| Compound | Symmetry | Case | Functional | Remark | Result |
|---|---|---|---|---|---|
| hexagonal HfB₂ | P6/mmm | Re on the Hf site (Re(Hf)), rich limits set by the pure elements or spontaneous vacancies, ignoring other compounds | r2SCAN | not checked against measurements; may not be converged with the cell's size | solution energy (Hf-rich, Re from bulk Re) 4.21 eV; solution energy (B-rich, Re from bulk Re) 1.00 eV |
| gaseous ScH2 | - | name: scandium dihydride | binary-encounter-Bethe (BEB) theory on G0W0 levels//ωB97X-D3(BJ) | not checked against measurements | total electron-impact ionization cross section at 50 eV 6.06 Å²; total electron-impact ionization cross section at 70 eV 5.99 Å²; total electron-impact ionization cross section at 100 eV 5.56 Å²; total electron-impact ionization cross section at 200 eV 4.19 Å²; total electron-impact ionization cross section at 500 eV 2.39 Å²; total electron-impact ionization cross section at 1000 eV 1.43 Å² |
| alpha-SnO | P4/nmm | Y on Sn's site next to Y on Sn's site, charge 0 | r2SCAN | - | Bader charge of Sn (one atom 5.2 Å from the defect's centre) 0.94 e |
| near-interface V_In in a pseudomorphic In₀.₅Ga₀.₅As/InP(001) heterostructure | - | 0.8 Å into the InP from interface 1, at a site bonded to 2 As + 2 P | HISS | one site in one model; a metastable level in HSE06; the defect moves or rebonds away from this site; the same calculation in HSE06 missed its lab check | transition level above valence band of In0.5Ga0.5As (+3/+2) 0.41 eV |
| solid Al2Ni(acac)4(OiPr)4 | - | molecular crystal, space group Ccce, 2 formula units per primitive cell | r2SCAN+rVV10//rev-vdW-DF2 | the same calculation in rev-vdW-DF2 missed its lab check on differences between like compounds; melting and decomposition are ignored; a very soft mode may overstate the entropy and pressure | log10 of the vapor pressure in Pa (25 °C) -11.7; log10 of the vapor pressure in Pa (200 °C) 0.6; log10 of the vapor pressure in Pa (250 °C) 2.5; log10 of the vapor pressure in Pa (300 °C) 4.2; sublimation temperature at a vapor pressure of 1 Torr 512 K |
| cubic NiAl | Pm-3m | vacancy-assisted Ca migration, starting from Ca on Ni's site and a vacancy of Ni, whose lowest pair has Ca moved to Al's site, rich limits set by the pure elements or spontaneous vacancies, ignoring other compounds | optB86b-vdW on r2SCAN geometries | the same calculation in r2SCAN missed its lab check; may not be converged with the cell's size; an upper bound; diffusion in real samples may be far faster | activation energy of diffusion with equilibrium vacancies (Ni-rich) 3.42 eV; activation energy of diffusion with equilibrium vacancies (Al-rich) 2.36 eV |
| reaction CH4* → CH3* + H* on Al-terminated γ-TiAl(110) precovered with 10.2 CH3 per nm² | - | 1.37 nm² cell | rev-vdW-DF2 | this method missed its lab check on clean surfaces' barriers; the surface itself rearranges; the layer rearranges into a lower form than its reference; the layer has a lower arrangement that the search missed; counts from the reactant's rearranged layer; may include a further rebuilding of the surface | activation barrier from the adsorbed reactant 2.24 eV |
| EtOH adsorbed on GaN(10-10), with one F on each top Ga and one H on each top N | - | coverage 1.01 per nm², intact | r2SCAN+rVV10 | - | deformation energy of the surface 0.09 eV; deformation energy of the adsorbate 0.02 eV; interaction energy of the deformed adsorbate and surface -1.03 eV; nonlocal dispersion term of the adsorption energy -0.24 eV |